{"formula": "Zr3Ti2Fe2Pd4Sn5", "sg": "P42/nmc", "case": "(102) surface", "xc": "r2SCAN", "electron work function [eV]": 4.08}
{"formula": "N8 Ni1 Ti7", "sg": "No. 11", "case": "(001) surface plane", "xc": "r2SCAN", "electron work function [eV]": 4.18}
{"formula": "VFeP", "sg": "Pnma", "case": "(101) surface", "xc": "r2SCAN", "electron work function [eV]": 4.44}
{"formula": "Co7 Ge3", "sg": "No. 12", "case": "(101) surface plane", "xc": "r2SCAN", "electron work function [eV]": 4.67}
{"formula": "Fe1 Nb2", "sg": "No. 164", "case": "(11-20) surface plane", "xc": "r2SCAN", "electron work function [eV]": 4.37}
{"formula": "rock-salt vanadium monohydride", "case": "(211) surface plane", "xc": "r2SCAN", "electron work function [eV]": 3.91}
{"formula": "B1 Fe2 Mn1", "sg": "No. 62", "case": "(121) surface plane", "xc": "PBEsol", "electron work function [eV]": 4.82}
{"formula": "Nb1 S3 Sb1", "sg": "No. 62", "case": "(001) surface plane", "xc": "r²SCAN+rVV10", "electron work function [eV]": 4.70}
{"formula": "Ca2 Fe3 Ir1 Si4", "sg": "No. 1", "case": "(001) surface plane", "xc": "r2SCAN", "electron work function [eV]": 2.14}
{"formula": "Be1 Mn2", "sg": "No. 140", "case": "(310) surface plane", "xc": "r2SCAN", "electron work function [eV]": 4.42}
{"formula": "H6 Sr1 Th2", "sg": "No. 164", "case": "(0001) surface plane", "xc": "r2SCAN", "electron work function [eV]": 3.15}
{"formula": "vanadium monoxide", "sg": "No. 63", "case": "(110) surface plane", "xc": "r2SCAN", "electron work function [eV]": 3.19}
{"formula": "Pd1 Rh1 Sn1", "sg": "No. 62", "case": "(210) surface plane", "xc": "r2SCAN", "electron work function [eV]": 4.64}
{"formula": "orthorhombic dimanganese boride", "case": "(133) surface plane", "xc": "r2SCAN", "electron work function [eV]": 4.35}
{"formula": "As1 Ru1 Ta1", "sg": "No. 62", "case": "(112) surface plane", "xc": "r2SCAN", "electron work function [eV]": 4.45}
{"formula": "As1 Au1 Ba1", "sg": "No. 194", "case": "(10-12) surface plane", "xc": "r2SCAN", "electron work function [eV]": 3.09}
{"formula": "Hf2 Ni9 Ti1", "sg": "No. 166", "case": "(02-21) surface plane, treated as non-magnetic", "xc": "r2SCAN", "electron work function [eV]": 4.46}
{"formula": "As2 Ba1 Bi1", "sg": "No. 12", "case": "(001) surface plane", "xc": "r2SCAN", "electron work function [eV]": 2.56}
{"formula": "Cr2B", "sg": "I4/mcm", "case": "(312) surface, no spin", "xc": "r2SCAN", "electron work function [eV]": 4.59, "measured": "Cr2B (phase not stated): work function = 2.58 eV (298 K)"}
{"formula": "InSn2Sb", "sg": "Pmmn", "case": "(012) surface", "xc": "r²SCAN+rVV10", "electron work function [eV]": 4.13}
{"formula": "TiAl3-type TaPt3", "case": "(112) surface plane", "xc": "r2SCAN", "electron work function [eV]": 5.16}
{"formula": "NbGe2", "sg": "P6222", "case": "(0001) surface", "xc": "r2SCAN", "electron work function [eV]": 4.30}
{"formula": "C4 Cr1 Nb4", "sg": "No. 87", "case": "(001) surface plane", "xc": "r2SCAN", "electron work function [eV]": 3.86}
{"formula": "Mn2C", "sg": "Pnnm", "case": "(110) surface", "xc": "PBEsol", "electron work function [eV]": 4.14}
{"formula": "hafnium dinitride", "sg": "No. 140", "case": "(213) surface plane", "xc": "r2SCAN", "electron work function [eV]": 2.57}
{"formula": "Li2Mn2GaTe5", "sg": "C2", "case": "(201) surface", "xc": "r2SCAN", "electron work function [eV]": 5.50}
{"formula": "tetragonal pentamolybdenum trisilicide", "sg": "No. 140", "case": "(411) surface plane", "xc": "r2SCAN", "electron work function [eV]": 4.35}
{"formula": "Nb4 Te8 Ti1", "sg": "No. 194", "case": "(10-10) surface plane", "xc": "r2SCAN", "electron work function [eV]": 4.72}
{"formula": "Fe3 Ni1", "sg": "No. 194", "case": "(20-21) surface plane", "xc": "r2SCAN", "electron work function [eV]": 4.64}
{"formula": "fluorite-type nickel disilicide", "case": "(311) surface plane, treated as non-magnetic", "xc": "r2SCAN", "electron work function [eV]": 4.98, "measured": "NiSi2 (Fm-3m): work function = 5.03 eV"}
{"formula": "Li3In3Sn5", "sg": "R3m", "case": "(11-20) surface", "xc": "r²SCAN+rVV10", "electron work function [eV]": 4.08}
{"formula": "As4 Ba1 K1 Li2 Nb2", "sg": "No. 115", "case": "(001) surface plane", "xc": "r2SCAN", "electron work function [eV]": 1.32}